At the r2SCAN+rVV10 shifted to the HSE06 gap level, Sr3CaBr6Cl2 (space group C2/m) shows a direct absorption onset at α = 1 μm⁻¹ of 5.94 eV, a calculated onset energy in excess of the band gap Eg of 0.15 eV, a direct absorption onset at α = 10 μm⁻¹ of 6.47 eV, a 589 nm absorption coefficient due to k-conserving transitions of 0.00 per μm and an ideal solar cell efficiency for a 0.5 μm thick absorber with direct absorption only of 0.0 %.

According to r2SCAN shifted to the HSE06 gap, Mg2PdO4 (space group Cmmm) has a direct absorption onset at α = 1 μm⁻¹ of 3.91 eV, a calculated onset energy in excess of the band gap Eg of 0.50 eV, a direct absorption onset at α = 10 μm⁻¹ of 4.08 eV, a 589 nm absorption coefficient due to k-conserving transitions of 0.00 per μm and an ideal solar cell efficiency for a 0.5 μm thick absorber with direct absorption only of 0.1 %.

At the r2SCAN+rVV10 shifted to the HSE06 gap level, Cs5BrF4 (space group C2/m) shows a direct absorption onset at α = 1 μm⁻¹ of 6.24 eV, a calculated onset energy in excess of the band gap Eg of 0.44 eV, a direct absorption onset at α = 10 μm⁻¹ of 7.03 eV, a 589 nm absorption coefficient due to k-conserving transitions of 0.00 per μm and an ideal solar cell efficiency for a 0.5 μm thick absorber with direct absorption only of 0.0 %.

At the r2SCAN+rVV10 shifted to the HSE06 gap level, K2PbCdCl6 (space group P4mm) shows a direct absorption onset at α = 1 μm⁻¹ of 4.09 eV, a calculated onset energy in excess of the band gap Eg of 0.73 eV, a direct absorption onset at α = 10 μm⁻¹ of 4.17 eV, a 589 nm absorption coefficient due to k-conserving transitions of 0.00 per μm and an ideal solar cell efficiency for a 0.5 μm thick absorber with direct absorption only of 0.0 %.

At the r2SCAN shifted to the HSE06 gap level, K2LiCu3F12 (space group C2) shows a direct absorption onset at α = 1 μm⁻¹ of 3.07 eV, a calculated onset energy in excess of the band gap Eg of 0.05 eV, a direct absorption onset at α = 10 μm⁻¹ of 3.08 eV, a 589 nm absorption coefficient due to k-conserving transitions of 0.00 per μm and an ideal solar cell efficiency for a 0.5 μm thick absorber with direct absorption only of 3.8 %.

According to r2SCAN+rVV10 shifted to the HSE06 gap, C15H15Br2NO4 (space group P-1) has a direct absorption onset at α = 1 μm⁻¹ of 4.03 eV, a calculated onset energy in excess of the band gap Eg of 0.00 eV, a direct absorption onset at α = 10 μm⁻¹ of 4.05 eV, a 589 nm absorption coefficient due to k-conserving transitions of 0.00 per μm and an ideal solar cell efficiency for a 0.5 μm thick absorber with direct absorption only of 0.0 %.

According to r2SCAN+U+rVV10 shifted to the HSE06 gap, MnIn2SnCl6 (space group R-3) has a direct absorption onset at α = 1 μm⁻¹ of 3.66 eV, a calculated onset energy in excess of the band gap Eg of 0.43 eV, a direct absorption onset at α = 10 μm⁻¹ of 3.98 eV, a 589 nm absorption coefficient due to k-conserving transitions of 0.00 per μm and an ideal solar cell efficiency for a 0.5 μm thick absorber with direct absorption only of 0.8 %.

According to r2SCAN shifted to the HSE06 gap, BaSb2O6 (space group Fddd) has a direct absorption onset at α = 1 μm⁻¹ of 4.74 eV, a calculated onset energy in excess of the band gap Eg of 0.54 eV, a direct absorption onset at α = 10 μm⁻¹ of 5.42 eV, a 589 nm absorption coefficient due to k-conserving transitions of 0.00 per μm and an ideal solar cell efficiency for a 0.5 μm thick absorber with direct absorption only of 0.0 %.

According to r2SCAN+U shifted to the HSE06 gap, BaCr2(SeO3)4 (space group P-1) has a direct absorption onset at α = 1 μm⁻¹ of 4.79 eV, a calculated onset energy in excess of the band gap Eg of 0.28 eV, a direct absorption onset at α = 10 μm⁻¹ of 5.52 eV, a 589 nm absorption coefficient due to k-conserving transitions of 0.00 per μm and an ideal solar cell efficiency for a 0.5 μm thick absorber with direct absorption only of 0.0 %.

According to r2SCAN+rVV10 shifted to the HSE06 gap, C12H17PS3 (space group P21) has a direct absorption onset at α = 1 μm⁻¹ of 4.54 eV, a calculated onset energy in excess of the band gap Eg of 0.41 eV, a direct absorption onset at α = 10 μm⁻¹ of 4.97 eV, a 589 nm absorption coefficient due to k-conserving transitions of 0.00 per μm and an ideal solar cell efficiency for a 0.5 μm thick absorber with direct absorption only of 0.0 %.

According to r2SCAN shifted to the HSE06 gap, Cs2TiNb6O18 (space group P-3m1) has a direct absorption onset at α = 1 μm⁻¹ of 4.37 eV, a calculated onset energy in excess of the band gap Eg of 0.29 eV, a direct absorption onset at α = 10 μm⁻¹ of 4.73 eV, a 589 nm absorption coefficient due to k-conserving transitions of 0.00 per μm and an ideal solar cell efficiency for a 0.5 μm thick absorber with direct absorption only of 0.0 %.

According to r2SCAN shifted to the HSE06 gap, BaSiTeO6 (space group P312) has a direct absorption onset at α = 1 μm⁻¹ of 5.69 eV, a calculated onset energy in excess of the band gap Eg of 0.40 eV, a direct absorption onset at α = 10 μm⁻¹ of 6.04 eV, a 589 nm absorption coefficient due to k-conserving transitions of 0.00 per μm and an ideal solar cell efficiency for a 0.5 μm thick absorber with direct absorption only of 0.0 %.

At the r2SCAN shifted to the HSE06 gap level, Tb3WO6(BO3) (space group P63) (remark: 4f levels left out) shows a direct absorption onset at α = 1 μm⁻¹ of 5.10 eV, a calculated onset energy in excess of the band gap Eg of 0.22 eV, a direct absorption onset at α = 10 μm⁻¹ of 5.44 eV, a 589 nm absorption coefficient due to k-conserving transitions of 0.00 per μm and an ideal solar cell efficiency for a 0.5 μm thick absorber with direct absorption only of 0.0 %.

At the r2SCAN shifted to the HSE06 gap level, Li5NCl2 (space group R-3m) shows a direct absorption onset at α = 1 μm⁻¹ of 3.27 eV, a calculated onset energy in excess of the band gap Eg of 0.14 eV, a direct absorption onset at α = 10 μm⁻¹ of 4.13 eV, a 589 nm absorption coefficient due to k-conserving transitions of 0.00 per μm and an ideal solar cell efficiency for a 0.5 μm thick absorber with direct absorption only of 2.2 %.

At the r2SCAN+rVV10 shifted to the HSE06 gap level, C5H6ClCrNO3 (space group Cc) shows a direct absorption onset at α = 1 μm⁻¹ of 4.22 eV, a calculated onset energy in excess of the band gap Eg of 0.00 eV, a direct absorption onset at α = 10 μm⁻¹ of 4.26 eV, a 589 nm absorption coefficient due to k-conserving transitions of 0.00 per μm and an ideal solar cell efficiency for a 0.5 μm thick absorber with direct absorption only of 0.0 %.

According to r2SCAN shifted to the HSE06 gap + spin-orbit coupling, TlPbYBr6 (space group P-31c) has a direct absorption onset at α = 1 μm⁻¹ of 3.56 eV, a calculated onset energy in excess of the band gap Eg of 0.02 eV, a direct absorption onset at α = 10 μm⁻¹ of 3.89 eV, a 589 nm absorption coefficient due to k-conserving transitions of 0.00 per μm and an ideal solar cell efficiency for a 0.5 μm thick absorber with direct absorption only of 1.0 %.

At the r2SCAN shifted to the HSE06 gap level, K3EuGe2O7 (space group P63/mmc) shows a direct absorption onset at α = 1 μm⁻¹ of 3.85 eV, a calculated onset energy in excess of the band gap Eg of 0.07 eV, a direct absorption onset at α = 10 μm⁻¹ of 8.21 eV, a 589 nm absorption coefficient due to k-conserving transitions of 0.00 per μm and an ideal solar cell efficiency for a 0.5 μm thick absorber with direct absorption only of 0.2 %.

At the r2SCAN+rVV10 shifted to the HSE06 gap level, ordered CsSe0.5S0.5 (space group P21/c) shows a direct absorption onset at α = 1 μm⁻¹ of 2.97 eV, a calculated onset energy in excess of the band gap Eg of 0.19 eV, a direct absorption onset at α = 10 μm⁻¹ of 3.16 eV, a 589 nm absorption coefficient due to k-conserving transitions of 0.00 per μm and an ideal solar cell efficiency for a 0.5 μm thick absorber with direct absorption only of 4.7 %.

According to r2SCAN shifted to the HSE06 gap, MgPo(BO3)2 (space group R-3) has a direct absorption onset at α = 1 μm⁻¹ of 5.33 eV, a calculated onset energy in excess of the band gap Eg of 0.21 eV, a direct absorption onset at α = 10 μm⁻¹ of 5.33 eV, a 589 nm absorption coefficient due to k-conserving transitions of 0.00 per μm and an ideal solar cell efficiency for a 0.5 μm thick absorber with direct absorption only of 0.0 %.

At the r2SCAN+rVV10 shifted to the HSE06 gap level, C5H5BO4 (space group P21/c) shows a direct absorption onset at α = 1 μm⁻¹ of 3.51 eV, a calculated onset energy in excess of the band gap Eg of 0.01 eV, a direct absorption onset at α = 10 μm⁻¹ of 3.68 eV, a 589 nm absorption coefficient due to k-conserving transitions of 0.00 per μm and an ideal solar cell efficiency for a 0.5 μm thick absorber with direct absorption only of 1.2 %.

According to r2SCAN+U shifted to the HSE06 gap, Ca2NiNb2O8 (space group C2/c) has a direct absorption onset at α = 1 μm⁻¹ of 4.81 eV, a calculated onset energy in excess of the band gap Eg of 0.36 eV, a direct absorption onset at α = 10 μm⁻¹ of 5.02 eV, a 589 nm absorption coefficient due to k-conserving transitions of 0.00 per μm and an ideal solar cell efficiency for a 0.5 μm thick absorber with direct absorption only of 0.0 %.

At the r2SCAN+U shifted to the HSE06 gap level, CaFeO2Cl (space group C2/m) shows a direct absorption onset at α = 1 μm⁻¹ of 3.76 eV, a calculated onset energy in excess of the band gap Eg of 0.03 eV, a direct absorption onset at α = 10 μm⁻¹ of 3.96 eV, a 589 nm absorption coefficient due to k-conserving transitions of 0.00 per μm and an ideal solar cell efficiency for a 0.5 μm thick absorber with direct absorption only of 0.4 %.

At the r2SCAN shifted to the HSE06 gap level, AgTiF5 (space group C2/c) shows a direct absorption onset at α = 1 μm⁻¹ of 3.52 eV, a calculated onset energy in excess of the band gap Eg of 0.11 eV, a direct absorption onset at α = 10 μm⁻¹ of 3.63 eV, a 589 nm absorption coefficient due to k-conserving transitions of 0.00 per μm and an ideal solar cell efficiency for a 0.5 μm thick absorber with direct absorption only of 1.2 %.

At the r2SCAN+U shifted to the HSE06 gap level, Li5CrCl8 (space group Cmmm) shows a direct absorption onset at α = 1 μm⁻¹ of 4.35 eV, a calculated onset energy in excess of the band gap Eg of 0.16 eV, a direct absorption onset at α = 10 μm⁻¹ of 4.59 eV, a 589 nm absorption coefficient due to k-conserving transitions of 0.00 per μm and an ideal solar cell efficiency for a 0.5 μm thick absorber with direct absorption only of 0.0 %.